Calculated properties

Na5VO5 in Pbcm | HSE06 | ion-clamped dielectric constant 2.71 | refractive index 1.65 | birefringence 0.016 | normal-incidence reflectance below the band gap 0.060 | electronic polarizability αe 13.0 Å³ per formula unit
zinc-blende indium monophosphide | r2SCAN and r2SCAN+rVV10 | ion-clamped dielectric constant 9.62 | ionic dielectric constant 2.89 | refractive index 3.10 | birefringence 0.000 | normal-incidence reflectance below the band gap 0.263 | electronic polarizability αe 9.03 Å³ per formula unit; vs measured: electronic permittivity = 9.61 (cubic), refractive index = 3.5 (at 632 nm, 298 K)
scandium tantalum iridium antimonide (ScTaIr₂Sb₂) in #31 | r2SCAN | ion-clamped dielectric constant 15.1 | ionic dielectric constant 6.26 | refractive index 3.88 | birefringence 0.006 | normal-incidence reflectance below the band gap 0.349 | electronic polarizability αe 24.0 Å³ per formula unit
magnesium beryllium tin phosphide (MgBeSn₂P₄) in #82 | r2SCAN | ion-clamped dielectric constant 9.18 | ionic dielectric constant 2.30 | refractive index 3.03 | birefringence 0.007 | normal-incidence reflectance below the band gap 0.254 | electronic polarizability αe 31.2 Å³ per formula unit